Calculations on C17H13IN2O2Pd in P-1 with r2SCAN+rVV10 yield a calculated band gap of 2.2 eV.